compound, case, theory, remark, F 1s core-electron binding energy shift (ΔCEBE) relative to F bound to Mo in an isolated MoF₆ molecule [eV]
bare β-Si₃N₄ (0001) surface, "F atom (in F4Mo; bonded to Mo; F-Mo 1.83 Å; one of 2 alike) of reacted MoF6 (split into F3Mo (on N) and 3 × F (on Si)), coverage 0.67 per nm²", HSE06 ΔSCF on r²SCAN+rVV10 geometries, "not checked against measurements; the surface is metastable, as it has a lower form; other products may be lower; less sure, as electrons probably drifted into a level that the hole pulls down", -1.97